| Formula | System | Functional | Remark | Result |
|---|---|---|---|---|
| tetragonal AlInP₂ (112) [zincblende (110)]/cubic La₂O₃ (110) heterojunction | - | r²SCAN+rVV10 with HSE06 band edges | - | valence offset (film less substrate) 2.20 eV; conduction offset (film less substrate) -0.53 eV |
| crystalline Nb electrode on amorphous HfSiO₄, with 2 O/nm² at the interface | - | r2SCAN | a learned potential made the glass | work function of the parted electrode 4.479 eV; unrelaxed work of separation 1.834 J/m² |
| film of tetragonal Hf₃Ge₂ (100) on hexagonal HfB₂ (112̄0) | - | r²SCAN+rVV10 | - | work of separation 3.65 J/m²; shortest distance across 2.23 Å; contact potential -1.06 eV |
| S substituting for Ge at the interface between GaAs and the Ge(110) substrate | 1.46 x 10^14 cm^-2 | HSE06 | another sort of site lies lower | energy relative to the main interface site (in place of Ge, in the interior of Ge) 0.50 eV; energy relative to the main interface site (in place of Ge, in the first atomic layer of Ge) 0.00 eV |
| Pd3Sn on InGaAs2(110) | - | r2SCAN | - | interface energy 0.46 J/m² |
| Eu on 6H-SiC (0001̄) | - | r2SCAN | - | interface energy 0.77 J/m² |
| hexagonal Tb (0001) contact to cubic ZrO₂ (111) | - | r²SCAN+rVV10 with HSE06 band edges | this method failed a lab check: a barrier's change between two metals on one substrate; 4f levels left out | electron barrier 0.60 eV; hole barrier 4.40 eV |
| film of tetragonal MoO₂ (001) on cubic YN (100) | - | r²SCAN+rVV10 | this method failed a lab check: work of separation | work of separation 2.13 J/m² |
| film of monoclinic TaAs₂ (100) on trigonal SnSe₂ (0001) | - | r²SCAN+rVV10 | this method failed a lab check: work of separation | work of separation 0.94 J/m² |
| NiSb on GaAs (100) | - | r²SCAN with HSE06 band edges | this method failed a lab check: a barrier's change between two contacts on one III–V crystal; this method failed a lab check: a barrier's change between two nitrides or other such compounds on Si or Ge | electron barrier 0.87 eV; hole barrier 0.36 eV |
| film of zircon-type GdVO₄ (110) on tetragonal Si₃Ge (210) [diamond structure (310)] | - | r²SCAN+rVV10 | - | work of separation 0.87 J/m²; shortest distance across 1.70 Å; interface dipole 0.11 eV |
| film of hexagonal PdTe (0001) on orthorhombic TiSi (001) | - | r²SCAN+rVV10 | - | work of separation 2.20 J/m²; shortest distance across 2.32 Å; contact potential 0.73 eV |
| film of rhombohedral LaAlO₃ (101̄4) on tetragonal BaSrTi₂O₆ (100) [perovskite (110)] | - | r²SCAN+rVV10 | - | work of separation 3.35 J/m²; shortest distance across 1.92 Å; interface dipole 0.15 eV |
| cubic PbSe (100)/tetragonal SnO₂ (100) heterojunction | - | r²SCAN+rVV10 with HSE06 band edges | - | valence offset (film less substrate) 3.59 eV |
| GaP channel with an amorphous La₀.₉Ti₀.₁O₁.₅₅ dielectric | - | dielectric-dependent PBE0 | a learned potential made the glass; this method failed its lab check | theoretical insulator gap 5.115 eV |
| film of trigonal Pr₂O₃ (011̄1) on tetragonal LaOF (101) | - | r²SCAN+rVV10 | - | work of separation 1.33 J/m²; shortest distance across 2.44 Å; interface dipole -0.47 eV |
| P6/mmm YSi2(10-10) on C2/m Al2O3(100) | - | r²SCAN+rVV10 | - | shortest distance across 2.80 Å; interface dipole 0.63 eV |
| CoIn₂ on ZnO (0001) | - | r²SCAN with HSE06 band edges | this method failed its lab check | electron barrier -0.15 eV; hole barrier 2.65 eV |
| the interface of Er3Si5(0001) on Si(111) | - | r2SCAN | an idealized interface; this method failed its lab check | electron barrier 0.10 eV; hole barrier 0.68 eV |
| ZrSi2-type HfGe₂ (010) contact to tetragonal Ba₄As₂O (001) | - | r²SCAN+rVV10 with HSE06 band edges | this method failed a lab check: a barrier's change between two metals on one substrate | electron barrier 0.18 eV; hole barrier 0.95 eV |
| film of scheelite-type ZrGeO₄ (001) on cubic CaTe (100) | - | r²SCAN+rVV10 | - | work of separation 0.66 J/m²; shortest distance across 2.14 Å; interface dipole 0.14 eV |
| film of cubic SrF₂ (110) on bcc Nb (110) | - | r²SCAN+rVV10 | this method missed its lab check | static permittivity of the film's bulk crystal along the normal 6.49; electronic permittivity of the film's bulk crystal along the normal 2.18 |
| NiGa on Ge (111) | - | r2SCAN | - | interface energy 0.74 J/m² |
| Ru (0001)/SrMoO₄ (001) interface | - | r²SCAN+rVV10 | - | spacing 1.86 Å |
| crystalline Nb₃Pt electrode on amorphous ZrO₂, with 2 O/nm² at the interface | - | r2SCAN | a learned potential made the glass; this method failed its lab check | effective work function 3.705 eV |
| film of fcc Au (111) on hexagonal Ho (0001) | - | r²SCAN+rVV10 | - | work of separation 3.88 J/m²; shortest distance across 2.83 Å; contact potential 1.82 eV |
| orthorhombic BaSi₂O₅ (100)/tetragonal La₂Pd₂O₅ (111) heterojunction | - | r²SCAN+rVV10 with HSE06 band edges | - | valence offset (film less substrate) -2.34 eV; conduction offset (film less substrate) 1.48 eV |
| TaAl₃ on ZnS (110) | - | r²SCAN with HSE06 band edges | this method failed its lab check | electron barrier 1.08 eV; hole barrier 2.28 eV |
| PdH on c-BN(001) | - | r2SCAN | - | interface energy 2.92 J/m² |
| film of hexagonal Zr₃Al₃C₅ (0001) on rock-salt MgO (100) | - | r²SCAN+rVV10 | this method failed a lab check: work of separation | work of separation 1.15 J/m² |
| tetragonal AgInS₂ (110)/tetragonal AgInSe₂ (110) heterojunction, coincidence cell 2 | - | r²SCAN+rVV10 with dielectric-dependent hybrid r²SCAN band edges | not checked against measurements | valence offset (film less substrate) -0.43 eV; conduction offset (film less substrate) 0.28 eV |
| Cmcm Pd3Te2(010) on I-42d ZnSiAs2(100) | - | r²SCAN+rVV10 with HSE06 band edges | this method failed a lab check: a barrier's change between two metals on one substrate | electron barrier 1.06 eV; hole barrier 0.63 eV |